Calculated properties

crystal, system, method, remark, oxygen-17 quadrupolar coupling C_Q [MHz]
amorphous GaZnO_x (Ga/Zn = 2/1), "O atom (bonded to 1 Ga and 3 Zn at 1.93 to 2.09 Å), defect-free, melt-quenched sample 8", HSE06 on r2SCAN geometries, such values missed their lab check; a learned potential made the glass, -1.48